Calculated properties

When Cr2MnGe (P4/mmm) is calculated with r2SCAN meta-GGA, the formation energy is -0.03 eV per atom.
When Ba2CuZrN3 (C2/m) is calculated with r2SCAN meta-GGA, the volume is 21.2 Å³ per atom.
When Zn3ZrS5 (P63/mmc) is calculated with r2SCAN+rVV10, the formation energy is -1.07 eV per atom.
We ran r2SCAN meta-GGA on the (0001) surface plane of La2MoO6 (R-3) and found that its ionization energy is 6.97 eV.
When BaSnO3 (Pm-3m) is measured, the density is 7.24 g/cm³. We ran r2SCAN meta-GGA on cubic BaSnO3 and found that its density is 7.16 g/cm³ and its cohesive energy is 5.23 eV/atom.
When Er2Mn3Al (R-3m) is calculated with r2SCAN meta-GGA, the shear modulus is 51 GPa and the Young's modulus is 122 GPa.
We ran r2SCAN meta-GGA on the (001) surface plane of NaSrP (Pnma) and found that its surface energy is 0.70 J/m².
When Mn2Co4SiP (P4/mmm) is calculated with r2SCAN meta-GGA, the magnetic moment is 1.38 μB per atom.
When PdScAlTe5 (P3m1) is calculated with r2SCAN+rVV10, the formation energy is -0.70 eV per atom.
When CoNi2B2 (C2/m) is calculated with r2SCAN meta-GGA, the magnetic moment is 0.00 μB per atom.
When ordered Ba0.25Sr1.75TiTcO6 (P4/mmm) is calculated with r2SCAN meta-GGA, the Debye mean of the sound speeds is 4.75 km/s, the highest sound speed in any direction is 7.72 km/s, the lowest sound speed in any direction is 4.13 km/s, the acoustic impedance of a polycrystal is 43.9 MRayl and the least lattice thermal conductivity at 300 K by Cahill's model is 1.32 W/(m K).
We ran HSE06 hybrid DFT on Th2AsON (P3m1) and found that its calculated least direct gap is 1.73 eV.